Relaxed structures from a DFT study of SiCl adsorbed on Ni-terminated δ-Ni2Si(100) (axes b < a < c) precovered with 9.6 SiCl per nm²

They can include metastable forms and reference structures, such as a clean host or a free molecule. Learned potentials proposed many of the starting structures, and made any amorphous part.

A slab (Cl11Ni48Si35), relaxed in rev-vdW-DF2 with the first 32 atoms held:
94
Lattice="10.2355 0 0 -0.551 10.2207 0 0 0 25" pbc="T T F"
Ni 0.311 1.679 6
Ni 7.85 4.234 6
Ni 5.154 6.789 6
Ni 2.457 9.344 6
Ni 4.737 0.949 6.646
Ni 2.041 3.504 6.646
Ni 9.58 6.059 6.646
Ni 6.883 8.614 6.646
Si 9.008 0.055 6.872
Si 6.311 2.61 6.872
Si 3.615 5.165 6.872
Si 0.918 7.72 6.872
Si 2.542 1.332 7.232
Si -0.155 3.887 7.232
Si 7.384 6.443 7.232
Si 4.687 8.998 7.232
Ni 8.507 2.226 7.459
Ni 5.81 4.782 7.459
Ni 3.114 7.337 7.459
Ni 0.417 9.892 7.459
Ni 6.777 0.401 8.104
Ni 4.081 2.956 8.104
Ni 1.384 5.511 8.104
Ni 8.923 8.067 8.104
Ni 0.762 2.154 8.508
Ni 8.3 4.709 8.508
Ni 5.604 7.264 8.508
Ni 2.907 9.819 8.508
Ni 9.268 0.329 9.154
Ni 6.571 2.884 9.154
Ni 3.874 5.439 9.154
Ni 1.178 7.994 9.154
Si 2.293 3.763 9.308
Si 7.126 8.88 9.305
Si 9.837 6.332 9.379
Si 5.006 1.23 9.46
Si 8.781 2.479 9.727
Si 6.045 5.073 9.72
Si 3.414 7.615 9.702
Si 0.678 10.207 9.7
Ni 2.826 1.627 9.977
Ni 0.119 4.165 9.954
Ni 7.648 6.732 9.956
Ni 4.963 9.295 9.99
Ni 1.847 6.017 10.649
Ni 7.137 0.999 10.716
Ni 4.665 3.349 10.722
Ni 9.413 8.554 10.655
Ni 7.776 4.175 10.873
Ni 2.443 9.333 10.89
Ni 0.434 1.798 11.053
Ni 5.268 6.913 11.058
Si 9.129 0.228 11.652
Ni 2.19 3.652 11.662
Si 3.787 5.301 11.657
Ni 9.477 5.951 11.664
Ni 7.022 8.753 11.65
Si 0.943 7.734 11.842
Ni 4.66 0.855 11.88
Si 0.019 3.892 12.239
Si 7.36 6.594 12.238
Si 2.489 1.502 12.267
Si 6.212 2.497 12.306
Si 4.881 8.961 12.296
Ni 8.535 2.358 12.466
Ni 5.896 4.79 12.525
Ni 3.172 7.443 12.526
Ni 0.512 9.944 12.529
Si 8.04 4.453 13.136
Si 2.672 9.569 13.191
Ni 6.938 0.366 13.34
Ni 4.035 3.015 13.348
Ni 1.213 5.887 13.313
Ni 9.366 7.863 13.337
Si 2.097 3.97 13.984
Si 7.384 8.665 13.955
Si 8.844 1.253 14.304
Si 4.813 4.886 14.441
Si 3.078 6.433 14.518
Si -0.456 9.719 14.545
Si -0.186 6.478 14.906
Cl 8.492 4.881 15.246
Cl 3.014 10.047 15.295
Si 4.398 2.099 15.352
Cl 1.014 2.913 15.449
Cl 6.403 7.531 15.409
Si 6.352 0.798 15.481
Cl 8.108 1.983 16.345
Cl 5.578 4.512 16.383
Cl 3.07 7.089 16.489
Cl 0.048 9.78 16.561
Cl -0.051 6.581 16.982
Cl 3.553 2.246 17.263
Cl 5.631 9.934 17.258

A slab (Cl11Ni48Si35), relaxed in rev-vdW-DF2 with the first 32 atoms held:
94
Lattice="10.2355 0 0 -0.551 10.2207 0 0 0 25" pbc="T T F"
Ni 0.311 1.679 6
Ni 7.85 4.234 6
Ni 5.154 6.789 6
Ni 2.457 9.344 6
Ni 4.737 0.949 6.646
Ni 2.041 3.504 6.646
Ni 9.58 6.059 6.646
Ni 6.883 8.614 6.646
Si 9.008 0.055 6.872
Si 6.311 2.61 6.872
Si 3.615 5.165 6.872
Si 0.918 7.72 6.872
Si 2.542 1.332 7.232
Si -0.155 3.887 7.232
Si 7.384 6.443 7.232
Si 4.687 8.998 7.232
Ni 8.507 2.226 7.459
Ni 5.81 4.782 7.459
Ni 3.114 7.337 7.459
Ni 0.417 9.892 7.459
Ni 6.777 0.401 8.104
Ni 4.081 2.956 8.104
Ni 1.384 5.511 8.104
Ni 8.923 8.067 8.104
Ni 0.762 2.154 8.508
Ni 8.3 4.709 8.508
Ni 5.604 7.264 8.508
Ni 2.907 9.819 8.508
Ni 9.268 0.329 9.154
Ni 6.571 2.884 9.154
Ni 3.874 5.439 9.154
Ni 1.178 7.994 9.154
Si 2.295 3.768 9.34
Si 7.135 8.88 9.283
Si 4.996 1.23 9.434
Si 9.845 6.335 9.399
Si 8.799 2.486 9.695
Si 6.07 5.051 9.728
Si 3.398 7.607 9.706
Si 0.663 10.218 9.702
Ni 7.661 6.721 9.944
Ni 2.804 1.626 10.003
Ni 0.119 4.164 9.987
Ni 4.957 9.286 9.959
Ni 7.197 0.975 10.641
Ni 9.441 8.593 10.649
Ni 4.635 3.348 10.698
Ni 1.802 6.044 10.65
Ni 7.807 4.116 10.929
Ni 2.388 9.299 10.891
Ni 5.246 6.867 11.023
Ni 0.353 1.764 11.093
Si 3.741 5.283 11.631
Ni 7.036 8.657 11.572
Ni 2.148 3.643 11.71
Ni 9.466 5.981 11.705
Ni 4.61 0.822 11.782
Si 9.065 0.189 11.853
Si 0.875 7.732 11.958
Si 6.248 2.454 12.223
Si 7.325 6.544 12.226
Si 4.846 8.899 12.227
Si 2.447 1.478 12.297
Si -0.046 3.866 12.276
Ni 5.866 4.749 12.476
Ni 3.131 7.406 12.499
Ni 0.486 9.959 12.604
Ni 8.552 2.309 12.748
Ni 6.815 0.299 13.025
Si 7.952 4.385 13.222
Ni 1.249 5.744 13.216
Ni 9.103 8.092 13.248
Si 2.661 9.532 13.18
Ni 4.099 2.865 13.298
Si 2.279 3.948 14.031
Si 7.153 8.78 14.03
Si 4.81 4.75 14.415
Si 3.084 6.353 14.475
Si 9.587 9.999 14.577
Si -0.223 6.615 14.674
Si 8.73 1.676 14.976
Si 4.598 1.822 15.235
Cl 8.443 5.059 15.214
Si 6.688 0.746 15.295
Cl 6.159 7.463 15.297
Cl 3.154 9.861 15.261
Cl 1.338 3.14 15.656
Cl 5.606 4.445 16.327
Cl 3.07 6.897 16.474
Cl 0.216 9.853 16.461
Cl -0.044 6.761 16.756
Cl 8.983 2.462 16.942
Cl 3.877 1.981 17.197
Cl 6.092 10.01 17.157

A slab (Cl11Ni48Si35), relaxed in rev-vdW-DF2 with the first 32 atoms held:
94
Lattice="10.2355 0 0 -0.551 10.2207 0 0 0 25" pbc="T T F"
Ni 0.311 1.679 6
Ni 7.85 4.234 6
Ni 5.154 6.789 6
Ni 2.457 9.344 6
Ni 4.737 0.949 6.646
Ni 2.041 3.504 6.646
Ni 9.58 6.059 6.646
Ni 6.883 8.614 6.646
Si 9.008 0.055 6.872
Si 6.311 2.61 6.872
Si 3.615 5.165 6.872
Si 0.918 7.72 6.872
Si 2.542 1.332 7.232
Si -0.155 3.887 7.232
Si 7.384 6.443 7.232
Si 4.687 8.998 7.232
Ni 8.507 2.226 7.459
Ni 5.81 4.782 7.459
Ni 3.114 7.337 7.459
Ni 0.417 9.892 7.459
Ni 6.777 0.401 8.104
Ni 4.081 2.956 8.104
Ni 1.384 5.511 8.104
Ni 8.923 8.067 8.104
Ni 0.762 2.154 8.508
Ni 8.3 4.709 8.508
Ni 5.604 7.264 8.508
Ni 2.907 9.819 8.508
Ni 9.268 0.329 9.154
Ni 6.571 2.884 9.154
Ni 3.874 5.439 9.154
Ni 1.178 7.994 9.154
Si 9.836 6.324 9.238
Si 7.132 8.893 9.322
Si 4.999 1.228 9.43
Si 2.31 3.784 9.352
Si 8.757 2.508 9.707
Si 6.059 5.061 9.709
Si 3.413 7.591 9.676
Si 0.684 10.186 9.72
Ni 0.113 4.155 9.916
Ni 7.625 6.721 9.912
Ni 2.816 1.63 9.967
Ni 4.954 9.268 9.998
Ni 1.878 6.029 10.647
Ni 9.417 8.516 10.557
Ni 7.159 0.962 10.684
Ni 4.585 3.472 10.711
Ni 2.432 9.221 10.917
Ni 0.311 1.731 11.046
Ni 7.745 4.152 11.067
Ni 5.117 6.766 11.125
Ni 9.543 5.991 11.457
Ni 6.911 8.638 11.633
Si 9.031 0.132 11.685
Ni 2.04 3.572 11.667
Ni 4.601 0.831 11.76
Si 3.645 5.216 11.975
Si 0.875 7.603 12.017
Si 6.223 2.553 12.093
Si 2.43 1.437 12.216
Si 10.001 3.8 12.183
Si 7.286 6.386 12.159
Si 4.749 8.889 12.288
Ni 0.425 9.848 12.399
Ni 8.422 2.266 12.729
Ni 5.876 4.748 12.822
Ni 3.071 7.377 12.76
Ni 8.933 7.899 12.938
Ni 1.169 5.42 13.15
Ni 6.658 0.397 13.238
Si 2.484 9.483 13.205
Ni 4.152 2.948 13.263
Si 9.357 5.958 13.91
Si 7.811 4.17 13.952
Si 7.191 8.789 14.011
Si 2.172 3.573 14.06
Si 9.635 9.542 14.348
Si 8.478 0.926 14.595
Si 5.157 1.408 14.594
Si 4.538 4.801 14.705
Si 3.245 6.822 14.954
Cl 3.451 0.032 15.169
Cl 1.054 2.254 15.245
Si 1.472 5.53 15.527
Cl 6.605 7.683 15.655
Cl 7.798 3.773 15.996
Cl 9.69 6.241 16.185
Cl 0.257 9.196 16.203
Cl 8.422 0.849 16.68
Cl 5.378 1.561 16.671
Cl 4.983 4.649 16.726
Cl 3.655 7.784 16.783
Cl 1.722 4.56 17.361

A slab (Cl11Ni48Si35), relaxed in rev-vdW-DF2 with the first 32 atoms held:
94
Lattice="10.2355 0 0 -0.551 10.2207 0 0 0 25" pbc="T T F"
Ni 0.311 1.679 6
Ni 7.85 4.234 6
Ni 5.154 6.789 6
Ni 2.457 9.344 6
Ni 4.737 0.949 6.646
Ni 2.041 3.504 6.646
Ni 9.58 6.059 6.646
Ni 6.883 8.614 6.646
Si 9.008 0.055 6.872
Si 6.311 2.61 6.872
Si 3.615 5.165 6.872
Si 0.918 7.72 6.872
Si 2.542 1.332 7.232
Si -0.155 3.887 7.232
Si 7.384 6.443 7.232
Si 4.687 8.998 7.232
Ni 8.507 2.226 7.459
Ni 5.81 4.782 7.459
Ni 3.114 7.337 7.459
Ni 0.417 9.892 7.459
Ni 6.777 0.401 8.104
Ni 4.081 2.956 8.104
Ni 1.384 5.511 8.104
Ni 8.923 8.067 8.104
Ni 0.762 2.154 8.508
Ni 8.3 4.709 8.508
Ni 5.604 7.264 8.508
Ni 2.907 9.819 8.508
Ni 9.268 0.329 9.154
Ni 6.571 2.884 9.154
Ni 3.874 5.439 9.154
Ni 1.178 7.994 9.154
Si 4.989 1.199 9.323
Si 2.302 3.782 9.305
Si 9.84 6.32 9.259
Si 7.119 8.874 9.28
Si 8.749 2.498 9.73
Si 6.067 5.056 9.68
Si 3.4 7.61 9.749
Si 0.67 10.186 9.704
Ni 2.794 1.628 9.909
Ni 0.104 4.14 9.915
Ni 7.65 6.703 9.897
Ni 4.937 9.254 9.996
Ni 1.89 5.989 10.581
Ni 9.436 8.519 10.612
Ni 7.195 0.854 10.658
Ni 4.5 3.547 10.682
Ni 2.418 9.394 10.987
Ni 0.301 1.722 11.068
Ni 7.74 4.207 11.102
Ni 5.256 6.736 11.052
Ni 9.577 5.998 11.479
Ni 7.029 8.58 11.541
Ni 4.666 0.946 11.588
Ni 2.046 3.533 11.607
Si 9.071 0.087 11.755
Si 6.208 2.552 11.794
Si 0.948 7.676 11.881
Si 3.568 5.243 12.033
Si 2.425 1.335 12.161
Si -0.153 3.864 12.197
Si 7.398 6.381 12.168
Si 4.973 9.17 12.333
Ni 3.318 7.534 12.429
Ni 0.4 9.844 12.498
Ni 8.444 2.192 12.563
Ni 5.714 4.759 12.757
Ni 1.327 5.639 12.997
Ni 3.927 2.822 13.21
Ni 9.069 7.718 13.233
Si 7.694 4.048 13.516
Si 2.363 9.294 13.538
Ni 6.966 10.068 13.576
Si 5.007 6.713 13.824
Si 2.137 3.911 14.018
Si 9.185 9.69 14.254
Si 7.049 7.91 14.365
Si 3.825 0.993 14.553
Si 7.621 1.874 14.701
Si 5.558 3.228 14.665
Si 0.341 6.706 14.708
Si 5.928 0.239 15.103
Cl 8.487 4.975 15.174
Cl 0.914 3.045 15.426
Cl 1.852 8.313 15.445
Cl 4.175 6.347 15.711
Cl 9.586 9.952 16.248
Cl 7.258 7.551 16.413
Cl 3.012 1.105 16.475
Cl 8.322 2.192 16.624
Cl 5.317 3.644 16.669
Cl 0.307 6.238 16.779
Cl 5.414 10.013 17.108

A slab (Cl11Ni48Si35), relaxed in rev-vdW-DF2 with the first 32 atoms held:
94
Lattice="10.2355 0 0 -0.551 10.2207 0 0 0 25" pbc="T T F"
Ni 0.311 1.679 6
Ni 7.85 4.234 6
Ni 5.154 6.789 6
Ni 2.457 9.344 6
Ni 4.737 0.949 6.646
Ni 2.041 3.504 6.646
Ni 9.58 6.059 6.646
Ni 6.883 8.614 6.646
Si 9.008 0.055 6.872
Si 6.311 2.61 6.872
Si 3.615 5.165 6.872
Si 0.918 7.72 6.872
Si 2.542 1.332 7.232
Si -0.155 3.887 7.232
Si 7.384 6.443 7.232
Si 4.687 8.998 7.232
Ni 8.507 2.226 7.459
Ni 5.81 4.782 7.459
Ni 3.114 7.337 7.459
Ni 0.417 9.892 7.459
Ni 6.777 0.401 8.104
Ni 4.081 2.956 8.104
Ni 1.384 5.511 8.104
Ni 8.923 8.067 8.104
Ni 0.762 2.154 8.508
Ni 8.3 4.709 8.508
Ni 5.604 7.264 8.508
Ni 2.907 9.819 8.508
Ni 9.268 0.329 9.154
Ni 6.571 2.884 9.154
Ni 3.874 5.439 9.154
Ni 1.178 7.994 9.154
Si 4.989 1.199 9.324
Si 2.302 3.781 9.303
Si 9.84 6.32 9.256
Si 7.119 8.874 9.28
Si 8.748 2.498 9.73
Si 6.067 5.057 9.68
Si 3.4 7.61 9.749
Si 0.67 10.186 9.704
Ni 2.794 1.628 9.909
Ni 0.104 4.139 9.913
Ni 7.65 6.704 9.897
Ni 4.938 9.254 9.996
Ni 1.891 5.988 10.581
Ni 9.434 8.519 10.611
Ni 7.194 0.855 10.659
Ni 4.501 3.547 10.683
Ni 2.418 9.394 10.986
Ni 0.3 1.722 11.067
Ni 7.738 4.207 11.104
Ni 5.256 6.736 11.053
Ni 9.579 5.996 11.474
Ni 7.03 8.58 11.542
Ni 4.666 0.945 11.59
Ni 2.045 3.534 11.605
Si 9.071 0.089 11.755
Si 6.206 2.551 11.798
Si 0.949 7.676 11.878
Si 3.568 5.243 12.034
Si 2.424 1.335 12.161
Si -0.155 3.864 12.195
Si 7.402 6.38 12.169
Si 4.972 9.167 12.332
Ni 3.318 7.534 12.43
Ni 0.399 9.843 12.496
Ni 8.443 2.195 12.563
Ni 5.713 4.758 12.758
Ni 1.327 5.642 12.998
Ni 3.925 2.823 13.208
Ni 9.082 7.705 13.234
Si 7.692 4.05 13.52
Si 2.361 9.294 13.536
Ni 6.96 10.074 13.572
Si 5.01 6.714 13.823
Si 2.131 3.909 14.014
Si 9.18 9.683 14.249
Si 7.054 7.913 14.358
Si 3.82 0.995 14.553
Si 7.617 1.878 14.702
Si 5.554 3.228 14.667
Si 0.352 6.706 14.715
Si 5.924 0.243 15.102
Cl 8.482 4.976 15.178
Cl 0.904 3.037 15.417
Cl 1.853 8.315 15.449
Cl 4.179 6.352 15.712
Cl 9.586 9.956 16.24
Cl 7.262 7.56 16.408
Cl 3.008 1.108 16.474
Cl 8.317 2.191 16.627
Cl 5.311 3.644 16.67
Cl 0.315 6.23 16.783
Cl 5.409 10.013 17.106

A slab (Cl11Ni48Si35), relaxed in rev-vdW-DF2 with the first 32 atoms held:
94
Lattice="10.2355 0 0 -0.551 10.2207 0 0 0 25" pbc="T T F"
Ni 0.311 1.679 6
Ni 7.85 4.234 6
Ni 5.154 6.789 6
Ni 2.457 9.344 6
Ni 4.737 0.949 6.646
Ni 2.041 3.504 6.646
Ni 9.58 6.059 6.646
Ni 6.883 8.614 6.646
Si 9.008 0.055 6.872
Si 6.311 2.61 6.872
Si 3.615 5.165 6.872
Si 0.918 7.72 6.872
Si 2.542 1.332 7.232
Si -0.155 3.887 7.232
Si 7.384 6.443 7.232
Si 4.687 8.998 7.232
Ni 8.507 2.226 7.459
Ni 5.81 4.782 7.459
Ni 3.114 7.337 7.459
Ni 0.417 9.892 7.459
Ni 6.777 0.401 8.104
Ni 4.081 2.956 8.104
Ni 1.384 5.511 8.104
Ni 8.923 8.067 8.104
Ni 0.762 2.154 8.508
Ni 8.3 4.709 8.508
Ni 5.604 7.264 8.508
Ni 2.907 9.819 8.508
Ni 9.268 0.329 9.154
Ni 6.571 2.884 9.154
Ni 3.874 5.439 9.154
Ni 1.178 7.994 9.154
Si 4.989 1.208 9.215
Si 2.293 3.783 9.307
Si 7.148 8.877 9.349
Si 9.835 6.337 9.463
Si 8.797 2.499 9.704
Si 6.056 5.11 9.698
Si 3.371 7.603 9.711
Si 0.681 10.133 9.735
Ni 2.789 1.599 9.878
Ni 4.953 9.246 9.93
Ni 0.119 4.17 9.982
Ni 7.644 6.743 10.031
Ni 7.234 0.884 10.585
Ni 4.544 3.494 10.593
Ni 1.777 6.101 10.666
Ni 9.53 8.432 10.752
Ni 7.788 4.203 10.887
Ni 0.364 1.692 11.044
Ni 5.145 6.815 11.119
Ni 2.369 9.186 11.109
Ni 4.667 0.9 11.407
Ni 2.16 3.425 11.582
Si 9.13 0.087 11.676
Ni 6.902 8.716 11.704
Si 6.251 2.595 11.845
Ni 9.441 5.921 11.832
Si 3.606 5.25 11.881
Si 2.51 1.231 12.157
Si -0.023 3.75 12.244
Si 4.611 8.951 12.2
Si 7.258 6.562 12.319
Si 0.853 7.543 12.335
Ni 8.463 2.263 12.447
Ni 5.825 4.76 12.593
Ni 0.465 9.825 12.693
Ni 3.13 7.378 12.882
Ni 6.432 0.544 13.035
Ni 1.43 5.33 13.031
Ni 4.206 2.706 13.067
Si 8.005 4.379 13.196
Ni 8.9 8.034 13.33
Si 2.363 9.271 13.926
Si 2.366 3.571 14.012
Si 7.025 9.101 14.011
Si 4.542 0.79 14.249
Si 8.085 1.294 14.405
Si 9.382 10.019 14.534
Si 4.693 4.48 14.569
Si 3.5 6.493 15.09
Si 9.506 6.903 15.197
Cl 1.406 2.227 15.281
Cl 8.427 4.828 15.282
Si 1.347 5.74 15.305
Cl 6.184 8.248 15.661
Cl 1.816 8.805 15.922
Cl 4.648 0.836 16.319
Cl 7.75 1.953 16.31
Cl 5.394 3.999 16.448
Cl 9.49 10.101 16.617
Cl 1.15 4.746 17.133
Cl 4.02 6.905 17.111
Cl 8.922 7.115 17.195

A slab (Cl11Ni48Si35), relaxed in rev-vdW-DF2 with the first 32 atoms held:
94
Lattice="10.2355 0 0 -0.551 10.2207 0 0 0 25" pbc="T T F"
Ni 0.311 1.679 6
Ni 7.85 4.234 6
Ni 5.154 6.789 6
Ni 2.457 9.344 6
Ni 4.737 0.949 6.646
Ni 2.041 3.504 6.646
Ni 9.58 6.059 6.646
Ni 6.883 8.614 6.646
Si 9.008 0.055 6.872
Si 6.311 2.61 6.872
Si 3.615 5.165 6.872
Si 0.918 7.72 6.872
Si 2.542 1.332 7.232
Si -0.155 3.887 7.232
Si 7.384 6.443 7.232
Si 4.687 8.998 7.232
Ni 8.507 2.226 7.459
Ni 5.81 4.782 7.459
Ni 3.114 7.337 7.459
Ni 0.417 9.892 7.459
Ni 6.777 0.401 8.104
Ni 4.081 2.956 8.104
Ni 1.384 5.511 8.104
Ni 8.923 8.067 8.104
Ni 0.762 2.154 8.508
Ni 8.3 4.709 8.508
Ni 5.604 7.264 8.508
Ni 2.907 9.819 8.508
Ni 9.268 0.329 9.154
Ni 6.571 2.884 9.154
Ni 3.874 5.439 9.154
Ni 1.178 7.994 9.154
Si 4.98 1.199 9.326
Si 2.312 3.769 9.381
Si 9.839 6.319 9.393
Si 7.113 8.892 9.399
Si 8.787 2.514 9.735
Si 6.116 5.031 9.721
Si 3.323 7.646 9.742
Si 0.692 10.167 9.727
Ni 0.137 4.163 9.943
Ni 7.652 6.735 9.947
Ni 2.811 1.6 9.983
Ni 4.912 9.265 10.01
Ni 7.218 0.869 10.565
Ni 4.482 3.492 10.576
Ni 1.888 5.931 10.672
Ni 9.384 8.545 10.667
Ni 5.125 6.788 10.773
Ni 0.362 1.69 11.034
Ni 8.059 4.387 11.043
Ni 2.537 9.492 11.125
Ni 4.856 1.029 11.621
Si 6.4 2.781 11.633
Ni 2.084 3.467 11.713
Ni 6.684 8.513 11.69
Ni 9.814 6.15 11.813
Si 1.061 7.875 11.764
Si 8.909 0.024 11.856
Si 3.646 5.125 12.059
Si -0.135 3.896 12.23
Ni 5.935 4.941 12.193
Si 7.62 6.469 12.239
Si 2.65 1.281 12.311
Ni 8.47 2.247 12.343
Ni 3.196 7.336 12.27
Ni 0.374 9.972 12.558
Si 4.414 9.262 12.74
Si 5.38 6.999 12.985
Ni 6.881 0.27 13.116
Ni 4.495 3.071 13.075
Ni 8.7 8.355 13.269
Si 0.042 1.625 13.546
Ni 1.459 5.311 13.49
Si 6.316 2.168 14.04
Si 9.724 6.474 14.079
Si 3.174 1.999 14.509
Si 3.357 4.42 14.484
Si 0.326 8.858 14.495
Si 1.172 3.35 14.7
Si 7.515 9.602 14.777
Si 1.803 6.986 15.017
Cl 5.467 7.022 15.143
Si 3.647 8.518 15.191
Cl 9.128 1.161 15.534
Cl 8.557 5.565 15.521
Cl 6.679 3.009 15.895
Cl 3.801 1.324 16.349
Cl 0.544 9.625 16.425
Cl 3.886 4.712 16.473
Cl 0.639 3.367 16.705
Cl 7.23 8.968 16.748
Cl 1.243 6.545 16.988
Cl 3.897 8.629 17.287

A slab (Cl10Ni48Si34), relaxed in rev-vdW-DF2 with the first 32 atoms held:
92
Lattice="10.2355 0 0 -0.551 10.2207 0 0 0 25" pbc="T T F"
Ni 0.311 1.679 6
Ni 7.85 4.234 6
Ni 5.154 6.789 6
Ni 2.457 9.344 6
Ni 4.737 0.949 6.646
Ni 2.041 3.504 6.646
Ni 9.58 6.059 6.646
Ni 6.883 8.614 6.646
Si 9.008 0.055 6.872
Si 6.311 2.61 6.872
Si 3.615 5.165 6.872
Si 0.918 7.72 6.872
Si 2.542 1.332 7.232
Si -0.155 3.887 7.232
Si 7.384 6.443 7.232
Si 4.687 8.998 7.232
Ni 8.507 2.226 7.459
Ni 5.81 4.782 7.459
Ni 3.114 7.337 7.459
Ni 0.417 9.892 7.459
Ni 6.777 0.401 8.104
Ni 4.081 2.956 8.104
Ni 1.384 5.511 8.104
Ni 8.923 8.067 8.104
Ni 0.762 2.154 8.508
Ni 8.3 4.709 8.508
Ni 5.604 7.264 8.508
Ni 2.907 9.819 8.508
Ni 9.268 0.329 9.154
Ni 6.571 2.884 9.154
Ni 3.874 5.439 9.154
Ni 1.178 7.994 9.154
Si 4.985 1.201 9.287
Si 2.289 3.785 9.323
Si 9.853 6.325 9.336
Si 7.128 8.879 9.27
Si 8.767 2.495 9.731
Si 6.068 5.072 9.69
Si 3.378 7.618 9.747
Si 0.667 10.171 9.694
Ni 2.784 1.611 9.929
Ni 7.652 6.713 9.897
Ni 0.092 4.15 9.971
Ni 4.939 9.246 9.961
Ni 7.223 0.84 10.626
Ni 4.492 3.548 10.589
Ni 1.884 6.024 10.589
Ni 9.478 8.498 10.678
Ni 2.364 9.353 11.019
Ni 0.311 1.659 11.09
Ni 7.766 4.205 11.096
Ni 5.139 6.719 11.069
Ni 4.673 0.872 11.514
Ni 6.929 8.584 11.515
Ni 2.055 3.503 11.58
Ni 9.528 6.011 11.579
Si 6.192 2.538 11.713
Si 9.059 0.018 11.809
Si 3.518 5.144 12.131
Si 7.285 6.376 12.134
Si 0.922 7.633 12.06
Si 2.452 1.319 12.21
Si -0.083 3.807 12.269
Si 4.849 9.088 12.305
Ni 8.464 2.157 12.484
Ni 3.208 7.495 12.54
Ni 5.725 4.792 12.748
Ni 0.407 9.806 12.66
Ni 4.121 2.855 12.954
Ni 1.313 5.53 12.972
Ni 8.719 7.869 13.212
Si 7.676 3.981 13.462
Ni 6.915 9.946 13.644
Si 2.361 9.261 13.787
Si 4.822 6.599 13.902
Si 3.737 1.221 14.427
Si -0.165 6.461 14.361
Si 9.21 9.687 14.404
Si 6.794 7.849 14.48
Si 7.727 1.785 14.611
Si 5.612 3.153 14.602
Si 5.833 0.374 15.103
Cl 8.54 4.924 15.176
Cl 3.858 6.022 15.654
Cl 2.456 8.813 15.845
Cl 2.497 1.917 15.955
Cl 8.64 2.154 16.429
Cl 0.452 6.497 16.369
Cl 9.589 9.65 16.413
Cl 6.997 7.471 16.515
Cl 5.543 3.619 16.615
Cl 5.903 0.101 17.144
